Simulation summary

Compound & Space group & Functional & Result \\
\hline
monoclinic In7Sb24BS48 & Cm & HSE06+D3 & calculated band gap with SOC 1.82 eV; mass per unit volume 4.53 g/cm^3; formation energy with respect to competing phases 118 meV/atom \\
monoclinic K3As2Te4 & P2_1/c & r²SCAN & electronic dielectric permittivity εel (r2SCAN meta-GGA) 5.70 \\